We ran ωB97M-V/SMD//B3LYP-D4 on the hydrolytic cleavage by H3O⁺(aq) of the Si–O bond in Si(OH)3-OH (4 added explicit waters, c(etchant) = 1 mol/L, along the associative path) (remark: this method missed its lab check; probably too high, as the hydronium must stay beside the bond) and found that its in vacuo electronic energy contribution to the free energy of activation at 25 °C is -16.1 kJ/mol, its continuum solvation contribution to ΔG‡ at 25 °C is 17.5 kJ/mol, its ZPE part of the Gibbs barrier (25 °C) is 10.1 kJ/mol, its ΔH_therm contribution to ΔG‡(25 °C) is -5.5 kJ/mol and its entropic contribution (−TΔS‡) to the Gibbs free energy of activation at 25 °C is 63.0 kJ/mol.
When the Si(NHSiH3)3-NH2 + H2O reaction in aqueous solution (H2PO4⁻-assisted Si–N cleavage, silicon nitride cluster model) (3 added explicit waters, c(etchant) = 1 mol/L, along the associative path) is calculated with ωB97M-V/SMD//B3LYP-D4 (remark: this method missed its lab check; another of the molecules may react from a side branch more easily; ωB97M-V's Si-N barriers are far below those from measured etch rates), the in vacuo electronic energy contribution to the free energy of activation at 25 °C is -53.7 kJ/mol, the continuum solvation contribution to ΔG‡ at 25 °C is 33.1 kJ/mol, the ZPE part of the Gibbs barrier (25 °C) is 8.1 kJ/mol and the entropic contribution (−TΔS‡) to the Gibbs free energy of activation at 25 °C is 63.1 kJ/mol.
We ran ωB97M-V/SMD//B3LYP-D4 on the aqueous cleavage of the Ti-O bond of Ti(OH)3-OTi(OH)3 (a cluster model of TiO2) by HF (no further explicit waters, etchant at 1 mol/L, a path on which the metal first binds the new group) (remark: this method missed its lab check; the metal has fewer neighbors than in many solids, so may react far more easily than its film; the metal may hold too few waters; ωB97M-V's barriers on metals are below measured ones; forms with a further bridge, which can be much lower, were left out) and found that its in vacuo electronic energy contribution to the free energy of activation at 25 °C is 84.1 kJ/mol, its continuum solvation contribution to ΔG‡ at 25 °C is -11.5 kJ/mol, its ZPE part of the Gibbs barrier (25 °C) is -4.8 kJ/mol, its ΔH_therm contribution to ΔG‡(25 °C) is -3.7 kJ/mol and its entropic contribution (−TΔS‡) to the Gibbs free energy of activation at 25 °C is 6.4 kJ/mol.
We ran ωB97M-V/SMD//B3LYP-D4 on the aqueous cleavage of the Si-Sb bond of SiH2(OH)-SbH2 (a cluster model of antimony-doped silicon) by OH⁻ with N(CH3)4⁺ (3 extra explicit H2O, [preassociated etchant] = 1 M, direct route, no adduct) (remark: this method missed its lab check) and found that its in vacuo electronic energy contribution to the free energy of activation at 25 °C is 43.2 kJ/mol, its continuum solvation contribution to ΔG‡ at 25 °C is 14.8 kJ/mol, its ZPE part of the Gibbs barrier (25 °C) is -5.6 kJ/mol, its ΔH_therm contribution to ΔG‡(25 °C) is -4.3 kJ/mol and its entropic contribution (−TΔS‡) to the Gibbs free energy of activation at 25 °C is 8.7 kJ/mol.